DFT results

Te2Se (P63mc), sheet, 1 layer; r2SCAN+D3(BJ); direction-averaged hole mass mh (harmonic mean): 0.619 m₀
Mg6VZnO8 (P4/mmm), neutral magnesium-site vacancy (site 3 of 3), simulation box of 32 atoms; HSE06; calculated largest Eg near the Fermi energy: 2.753 eV; calculated E_gap (HOMO-LUMO): 2.753 eV; net magnetic moment of the simulation cell (spin only): 4 Bohr magnetons; largest local spin magnetic moment μ_spin: 1.617 Bohr magnetons
TaCrAlC (P63mc), (10-10) slab, 5.1 Å slab; r2SCAN+SOC; WF: 4.48 eV
Mg4YCu (Cmmm), Pb substituting for Mg (site 2 of 6), 1 in 32; LDA; electronic DOS in a window of about ±0.4 eV centered on the Fermi energy: 0.491 states/eV per atom